Simulation summary

PBE0-D3(BJ) predicts that the gas-phase reaction BH2(OiPr) → BH2(OH) + propene (remark: not checked against measurements) has a reaction enthalpy at 298 K of 77.3 kJ/mol and a reaction entropy at 298 K and 1 bar of 170 J/(mol K).
B2GP-PLYP-D3(BJ)//ωB97X-D3(BJ) predicts that Br-atom loss on electron ionization of gaseous TeHBr (products: TeH⁺ + Br + 2 e⁻) (remark: not checked against measurements) has a thermochemical threshold energy at 0 K of 10.97 eV.
r2SCAN+rVV10//rev-vdW-DF2 predicts that H adatom on the Mo(110) surface with an initial O areal density of 11.4 nm⁻² (slab cell with a surface area of 1.75 nm²) (remark: the same calculation in rev-vdW-DF2 missed its lab check on clean surfaces; the layer has a lower arrangement that the search missed) has a formation energy (against H2(g)) of -0.53 eV.
HSE predicts that a Si atom (bonded to 4 O at 1.57 to 1.69 Å; 1.2 Å into the amorphous SiO2 from the SiO2/HfO2 interface nearest the channel's lower face) in a stack of Al-doped HfO<sub>2</sub>/SiO<sub>2</sub>/Si(001) (remark: one small model of the interface) has an intrinsic-atomic-orbital (IAO) charge of Si (ground state) of 1.76 e.
r2SCAN+rVV10 on rescaled rev-vdW-DF2 geometries gives one Ge atom replacing one Si atom 4.4 Å under the Si-terminated (111) face of TiSi<sub>2</sub> in the C54 structure (lattice parameters a < b < c) (remark: the same calculation in rev-vdW-DF2 missed its lab check on pure metals; the clean surface is partly reconstructed) a substitution energy (Ge taken from solid Ge, Si returned to solid Si) of 0.28 eV.
r2SCAN+rVV10 gives a surface C atom (bonded to 3 H, and to C of the adsorbate; 0.2 Å below the adsorbate-free surface's top heavy atom) beside reacted acetic acid (turned into C3H7O2 (with CH3 from the slab, on Si)) on α-cristobalite SiO<sub>2</sub>(101) with OSiMe3 and OH coverages of 2.4 and 2.4 nm⁻² (adsorption density 0.61 nm⁻²) (remark: one of several forms of this termination; other products may be lower) a bond length C-H of 1.09 Å and a bond length C-C (to the adsorbate) of 1.52 Å.
r²SCAN predicts that the coincidence interface of RuAl(110) with N-terminated TiN(111) (near-coincidence 13:21 cell, rotated through 11.3°, TiN layer under 1.7% and -1.2% in-plane strain) (remark: not checked against measurements; an idealized interface) has a work of cleaving inside the RuAl, leaving its interfacial layer attached of 4.56 J/m².
PBEsol ΔSCF on r2SCAN+rVV10 geometries gives a C atom (in CO; bonded to O, and to Si and Ge of the surface) of reacted CO (inserted into a surface Ge-Si bond) on hydrogen-passivated Si<sub>0.5</sub>Ge<sub>0.5</sub>(100)-2×1 surface (one H on each dimer atom) (adsorption density 0.82 nm⁻²) (remark: not checked against measurements; one random arrangement of the alloy; other products may be lower; less sure, as electrons probably drifted into a level that the hole pulls down) a core-level C 1s binding-energy shift (relative to C bonded to O in gaseous CO) of -6.11 eV.